Crystal, Symmetry, System, Method, Remark, Result
GeSn5, I-4m2, at 1 GPa, PBEsol, doubtful, D(E) averaged from about 0.2 eV below to about 0.2 eV above EF 0.084 states/eV per atom
Ti4CN3, R-3m, on the lattice of Hf4CN3, PBEsol, -, D(E) averaged from about 0.2 eV below to about 0.2 eV above EF 0.481 states/eV per atom
HfTi3, Imm2, -2.4% uniaxial strain along [100], PBEsol, -, D(E) averaged from about 0.2 eV below to about 0.2 eV above EF 1.062 states/eV per atom; average band velocity magnitude at EF 2.622 10⁵ m/s; strain energy Es 3.987 meV atom⁻¹; uniaxial stress (tension positive) -3.273 GPa
Fe-Co-Ni compound FeCoNi, P2/m, +1.6% uniaxial strain along [001], WC, -, D(E) averaged from about 0.2 eV below to about 0.2 eV above EF 0.840 states/eV per atom; spin polarization near EF -61.10 %; largest single-site spin moment (m_max) 2.661 Bohr magnetons
MoReSe3S, -, "2D form, +2.4% uniaxial strain along a shortest lattice vector", PBEsol, -, D(E) averaged from about 0.2 eV below to about 0.2 eV above EF 0.547 states/eV per atom; strain energy Es 4.857 meV atom⁻¹; uniaxial stress (tension positive) 1.900 N/m
Na-Bi compound Na3Bi2, C2/c, -, PBE, doubtful, D(E) averaged from about 0.2 eV below to about 0.2 eV above EF 0.293 states/eV per atom
Fe-Co-Ni compound Fe5Co4Ni, Cmmm, -, PBE, -, D(E) averaged from about 0.2 eV below to about 0.2 eV above EF 0.941 states/eV per atom; spin polarization near EF -69.43 %; largest single-site spin moment (m_max) 2.755 Bohr magnetons
dysprosium rhodium carbide DyRh3C, Pm-3m, -, revPBE+U, -, D(E) averaged from about 0.2 eV below to about 0.2 eV above EF 1.752 states/eV per atom; spin polarization near EF -87.80 %; largest single-site spin moment (m_max) 4.914 Bohr magnetons
NiSBr, -, 2D form, PBE, -, D(E) averaged from about 0.2 eV below to about 0.2 eV above EF 0.632 states/eV per atom
TaSnS3Se, P3m1, -, PBE+rVV10L, -, D(E) averaged from about 0.2 eV below to about 0.2 eV above EF 0.338 states/eV per atom
molybdenum telluride MoTe2, -, 2D form, WC, -, D(E) averaged from about 0.2 eV below to about 0.2 eV above EF 0.216 states/eV per atom
Ti-Mo compound TiMo2, I4/mmm, -, r2SCAN, -, D(E) averaged from about 0.2 eV below to about 0.2 eV above EF 0.769 states/eV per atom; average band velocity magnitude at EF 4.922 10⁵ m/s
platinum silicide Pt2Si, I4/mmm, -0.5% biaxial strain in the (001) plane, r2SCAN, -, D(E) averaged from about 0.2 eV below to about 0.2 eV above EF 0.231 states/eV per atom; average band velocity magnitude at EF 11.44 10⁵ m/s; strain energy Es 0.827 meV atom⁻¹; average in-plane stress (tensile positive) -1.714 GPa
tantalum tungsten carbide Ta3W2C5, Immm, +1% biaxial strain in the (001) plane, PBE, -, D(E) averaged from about 0.2 eV below to about 0.2 eV above EF 0.414 states/eV per atom; strain energy Es 4.494 meV atom⁻¹; average in-plane stress (tensile positive) 6.367 GPa
LiCd, Pm-3m, -, PBE, -, D(E) averaged from about 0.2 eV below to about 0.2 eV above EF 0.312 states/eV per atom; average band velocity magnitude at EF 11.16 10⁵ m/s
Co-Pd-Ni compound CoPd3Ni2, Amm2, -, PBEsol, -, D(E) averaged from about 0.2 eV below to about 0.2 eV above EF 1.482 states/eV per atom; spin polarization near EF -78.38 %; largest single-site spin moment (m_max) 1.993 Bohr magnetons
Ge2WCrTe6, -, "2D form, +1.2% biaxial strain in its plane", PW91, -, D(E) averaged from about 0.2 eV below to about 0.2 eV above EF 0.775 states/eV per atom; spin polarization near EF -10.18 %; largest single-site spin moment (m_max) 2.937 Bohr magnetons
Cu-Au-Al compound Cu2AuAl, Fm-3m, -, PBE, -, D(E) averaged from about 0.2 eV below to about 0.2 eV above EF 0.267 states/eV per atom; average band velocity magnitude at EF 12.29 10⁵ m/s
barium aluminum tin oxide BaAl2SnO6, P4/mmm, -, PW91, -, D(E) averaged from about 0.2 eV below to about 0.2 eV above EF 0.303 states/eV per atom
cobalt nickel silicide CoNi2Si6, Immm, +1% uniaxial strain along [010], PBEsol, -, D(E) averaged from about 0.2 eV below to about 0.2 eV above EF 0.148 states/eV per atom; strain energy Es 0.427 meV atom⁻¹; uniaxial stress (tension positive) 1.203 GPa
hafnium ruthenium boride HfRuB, P-62m, on the lattice of HfFeB, PBE, -, D(E) averaged from about 0.2 eV below to about 0.2 eV above EF 0.291 states/eV per atom
1T-VTe2, P-3m1, -, MS2, -, D(E) averaged from about 0.2 eV below to about 0.2 eV above EF 0.539 states/eV per atom; average band velocity magnitude at EF 3.202 10⁵ m/s; spin polarization near EF 57.16 %; largest single-site spin moment (m_max) 1.327 Bohr magnetons
PdCoGeSi, Pm, -, PBE, -, D(E) averaged from about 0.2 eV below to about 0.2 eV above EF 0.323 states/eV per atom
lead calcium vanadium oxide PbCaVO4, I4mm, -, PBEsol, -, D(E) averaged from about 0.2 eV below to about 0.2 eV above EF 0.282 states/eV per atom; spin polarization near EF 82.21 %; largest single-site spin moment (m_max) 0.802 Bohr magnetons